Computed values

With PET-OMat-S (machine-learned potential), we obtain for TaW2CN2 (P3m1) (remark: without LO-TO splitting) a highest zone-center phonon frequency of 701 cm⁻¹. With PET-OMAD-S (machine-learned potential), we obtain for Al2NP (R3m) ([1-100] axis strained uniaxially by +0.5%) (remark: without LO-TO splitting) a highest zone-center phonon frequency of 645 cm⁻¹. With PET-OMat-S (machine-learned potential), we obtain for ordered Na0.5Li0.5BiSe2 (P4mm) (remark: without LO-TO splitting) a highest zone-center phonon frequency of 235 cm⁻¹. Calculations on PbFBr (P4/nmm) (on the lattice of PbFCl) with GGA-PBE (remark: without LO-TO splitting) yield a highest zone-center phonon frequency of 270 cm⁻¹. Calculations on ordered Si0.125Ge0.875 (P3m1) ([0001] axis strained uniaxially by -1.5%) with PET-OMAD-S (machine-learned potential) (remark: without LO-TO splitting) yield a highest zone-center phonon frequency of 387 cm⁻¹. With PET-MAD-S 1.6 (machine-learned potential), we obtain for YSn3 (Pm-3m) (remark: without LO-TO splitting) a highest zone-center phonon frequency of 142 cm⁻¹. Calculations on ZnSnN2 (P2_1/c) with LDA (remark: without LO-TO splitting) yield a highest zone-center phonon frequency of 685 cm⁻¹. Calculations on K2PbO3 (Cmcm) with MACE-MPA-0 (machine-learned potential) (remark: without LO-TO splitting) yield a highest zone-center phonon frequency of 572 cm⁻¹. With GGA-PBE, we obtain for Hf3Ge3N8 (R-3m) (remark: without LO-TO splitting) a highest zone-center phonon frequency of 757 cm⁻¹. With PET-MAD-S 1.6 (machine-learned potential), we obtain for ordered Sn0.2Si0.8C (R3m) (at 6 GPa) (remark: without LO-TO splitting) a highest zone-center phonon frequency of 956 cm⁻¹. With SevenNet-l3i5 (machine-learned potential), we obtain for Mg4ZrGeO8 (C2/m) (remark: without LO-TO splitting) a highest zone-center phonon frequency of 681 cm⁻¹. Calculations on fluorite-type CoSi2 (Fm-3m) (biaxial ε∥ = +1.6%, (110) plane) with GGA-PBEsol (remark: without LO-TO splitting) yield a highest zone-center phonon frequency of 341 cm⁻¹.